Calculated properties

crystal & system & theory & remark & result \\
\hline
non-crystalline In–Ga–Zn oxide with [In]:[Ga]:[Zn] = 2:1:1 & Zn atom (bonded to 4 O; 2.68 Å from the defect) at interstitial H (charge -1; as H on metal; nearest metals In at 1.8 Å, Ga at 2.6 Å, Zn at 2.7 Å, Zn at 2.7 Å and In at 2.7 Å) & HSE06 on r2SCAN geometries & such values missed their lab check; a learned potential made the glass; usually not the lowest form at this charge; includes a lasting rearrangement of the glass & quadrupole coupling C_Q of ⁶⁷Zn 21.0 MHz \\
elementary step H2O(ads) + I(ads) → HI(ads) + OH(ads) on the Al-terminated (110) surface of Al3Ti & - & harmonic transition-state theory on r2SCAN+rVV10//rev-vdW-DF2 & the same calculation in rev-vdW-DF2 missed its lab check on barriers & log10 of the backward rate constant in s⁻¹ (300 °C, per site at unit coverages) 11.1 \\
aqueous equilibrium [Bi(H2O)8]³⁺ + C6H5O7³⁻ ⇌ [Bi(C6H5O7)(H2O)4] + 4 H2O & ligand, in any protonation state: citrate & PBE0-D3(BJ)/SMD//B3LYP-D4 with no outer waters & the same calculation in ωB97M-V/SMD missed its lab check; the method's mean absolute error on like measurements is 8.8 log units & log10 of the binding constant at 25 °C 33.2 \\
A-La2O3 & Sn hopping between interstitial positions, path: the lowest for long-range travel within one plane, charge +4 & DFT-HSE06 & a rival form or path lies close; not checked against measurements & migration volume (positive if pressure raises the barrier) 8.3 Å³; slope of the migration barrier with tensile biaxial strain in the (001) plane -33 meV/%; slope of the migration barrier with tensile strain under uniaxial stress along [100] (minimum over orientations) -41 meV/%; slope of the migration barrier with tensile strain under uniaxial stress along [100] (maximum over orientations) 13 meV/% \\
surface reaction SiH2CH3_ads → CH3_ads + SiH2_ads on tetragonal WSi2(112), Si termination & - & harmonic transition-state theory on RPBE//rev-vdW-DF2 & - & log10 of the forward rate constant in s⁻¹ (200 °C) 0.2; log10 of the forward rate constant in s⁻¹ (300 °C) 2.2; log10 of the forward rate constant in s⁻¹ (400 °C) 3.6; log10 of the backward rate constant in s⁻¹ (300 °C, per site at unit coverages) 0.4 \\
gas-phase reaction Te(OtBu)2 + H2O → Te(OH)(OtBu) + tBuOH & - & CCSD(T)//PBE0-D3(BJ) & not checked against measurements & reaction enthalpy at 298 K 16.3 kJ/mol \\
unsaturated bond on a Si atom bonded to three N atoms, close to the interface of Si3N4 on the polar faces of Al0.25Ga0.75N & 1.0 Å into the amorphous Si3N4 from interface 2, the N face, (000-1), of Al0.25Ga0.75N against Si3N4, total charge 0, reaction: Si• + H2O → Si-OH + H & RPBE + transition-state theory with a kT/h prefactor & one path at one site in one model; the released atom ends up bonded, not free; not checked against measurements & log10 of the zero-point-corrected forward rate per second (at 125 °C) 1.4; log10 of the zero-point-corrected forward rate per second (at 400 °C) 6.3; log10 of the zero-point-corrected reverse rate per second (at 125 °C) 4.6; log10 of the zero-point-corrected reverse rate per second (at 400 °C) 8.2 \\
isolated neutral S–Ru diatomic system & lowest-lying state found, measured from the free-atom dissociation limit & scalar-relativistic ωB97M-V & not checked against measurements & interaction energy (2 Å apart) -3.905 eV \\